First-principles data

Q: What does GGA-PBEsol give for Co2NiPdSi4 (#1) (1:1 superlattice)?
A: The volume is 11.5 Å³/atom.

Q: What does PET-MAD-S 1.6 (machine-learned potential) give for ZnCdSe2 (#156) (3:3 superlattice)?
A: The volume is 25.7 Å³/atom.